First-principles data

Q: What does PBEsol+DMFT give for monoclinic Ca2NbO3 (C2/m, No. 12)?
A: The maximum PM-phase persistent d-shell moment is 1.459 μB and the max. d-shell μ_inst is 2.057 μB.

Task: estimate the PBEsol+DMFT result for monoclinic VMoS2Se2 (C2/m, No. 12).
Answer: maximum PM-phase persistent d-shell moment 0.283 μB, max. d-shell μ_inst 1.867 μB and mass enhancement factor 1.248

Task: estimate the PBEsol+DMFT result for tetragonal MgSc2Rh (P4/mmm, No. 123).
Answer: maximum PM-phase persistent d-shell moment 0.065 μB, max. d-shell μ_inst 1.194 μB and mass enhancement factor 1.036

Q: What does PBEsol+DMFT give for hexagonal YRu3AlSn (P6/mmm, No. 191)?
A: The maximum PM-phase persistent d-shell moment is 0.272 μB, the max. d-shell μ_inst is 1.507 μB and the mass enhancement factor is 1.331.

Task: estimate the PBEsol+DMFT result for trigonal RbMnBiCl6 (P312, No. 149) (on the lattice of CsMnBiCl6).
Answer: maximum PM-phase persistent d-shell moment 4.863 μB and max. d-shell μ_inst 4.876 μB

Task: estimate the PBEsol+DMFT result for CuNiO2 (R-3m) (on the lattice of CuFeO2) (remark: doubtful: a control may not isolate what it is meant to, or may not be quite as described).
Answer: maximum PM-phase persistent d-shell moment 1.412 μB, max. d-shell μ_inst 1.669 μB and mass enhancement factor 3.738

Q: What does PBEsol+DMFT give for trigonal ZrVS4 (P-3m1, No. 164)?
A: The maximum PM-phase persistent d-shell moment is 0.926 μB, the max. d-shell μ_inst is 1.917 μB and the mass enhancement factor is 1.829.

Task: estimate the PBEsol+DMFT result for Fe4Ni2GaPb (P-4m2).
Answer: maximum PM-phase persistent d-shell moment 2.387 μB and max. d-shell μ_inst 2.630 μB

Q: What does PBEsol+DMFT give for FeMn (Pmma)?
A: The maximum PM-phase persistent d-shell moment is 0.347 μB, the max. d-shell μ_inst is 2.064 μB and the mass enhancement factor is 1.490.

Q: What does PBEsol+DMFT give for trigonal Hf2MoSiC4 (P3m1, No. 156) (P3m1 order with 40% unlike pairs)?
A: The maximum PM-phase persistent d-shell moment is 0.205 μB, the max. d-shell μ_inst is 1.732 μB and the mass enhancement factor is 1.132.

Task: estimate the PBEsol+DMFT result for rhombohedral CuB2GeO6 (R-3, No. 148).
Answer: maximum PM-phase persistent d-shell moment 0.930 μB and max. d-shell μ_inst 0.967 μB

Task: estimate the PBEsol+DMFT result for tetragonal CrCo4Rh2Pd (P-4m2, No. 115).
Answer: maximum PM-phase persistent d-shell moment 0.906 μB, max. d-shell μ_inst 2.189 μB and mass enhancement factor 1.909

Q: What does PBEsol+DMFT give for tetragonal Zr2TiC2 (P4/mbm, No. 127)?
A: The maximum PM-phase persistent d-shell moment is 0.291 μB, the max. d-shell μ_inst is 1.596 μB and the mass enhancement factor is 1.152.

Q: What does PBEsol+DMFT give for hexagonal W3VS8 (P-6m2, No. 187) (on the lattice of W3VSe8)?
A: The maximum PM-phase persistent d-shell moment is 0.596 μB, the max. d-shell μ_inst is 1.832 μB and the mass enhancement factor is 1.586.

Task: estimate the PBEsol+DMFT result for HfCoGe (Pnma) (+1.2% biaxial strain in the (001) plane).
Answer: maximum PM-phase persistent d-shell moment 0.225 μB, max. d-shell μ_inst 1.423 μB and mass enhancement factor 1.310

Task: estimate the PBEsol+DMFT result for orthorhombic W2MoCo3 (Pmm2, No. 25) (at 3 GPa).
Answer: maximum PM-phase persistent d-shell moment 0.356 μB, max. d-shell μ_inst 1.747 μB and mass enhancement factor 1.426

Task: estimate the PBEsol+DMFT result for tetragonal Co3NiCu2 (P4mm, No. 99).
Answer: maximum PM-phase persistent d-shell moment 1.054 μB, max. d-shell μ_inst 1.652 μB and mass enhancement factor 2.439

Q: What does PBEsol+DMFT give for tetragonal MnPd8 (I4/mmm, No. 139) (-1.5% biaxial strain in the (110) plane)?
A: The maximum PM-phase persistent d-shell moment is 4.169 μB and the max. d-shell μ_inst is 4.240 μB.

Task: estimate the PBEsol+DMFT result for Mo3VS2Se6 (Pm).
Answer: maximum PM-phase persistent d-shell moment 0.362 μB, max. d-shell μ_inst 1.838 μB and mass enhancement factor 1.268

Task: estimate the PBEsol+DMFT result for tetragonal HfFe2Pd9 (P4/mmm, No. 123).
Answer: maximum PM-phase persistent d-shell moment 3.013 μB and max. d-shell μ_inst 3.121 μB

Task: estimate the PBEsol+DMFT result for FeCuC5N6O (I4mm).
Answer: maximum PM-phase persistent d-shell moment 0.739 μB and max. d-shell μ_inst 1.526 μB

Q: What does PBEsol+DMFT give for Nb3TeI7 (P3m1)?
A: The maximum PM-phase persistent d-shell moment is 0.081 μB and the max. d-shell μ_inst is 1.686 μB.

Q: What does PBEsol+DMFT give for rhombohedral Ca2MgRhO6 (R-3, No. 148)?
A: The maximum PM-phase persistent d-shell moment is 1.504 μB and the max. d-shell μ_inst is 2.053 μB.

Q: What does PBEsol+DMFT give for cubic BeTiIrAl (F-43m, No. 216)?
A: The maximum PM-phase persistent d-shell moment is 0.000 μB and the max. d-shell μ_inst is 1.611 μB.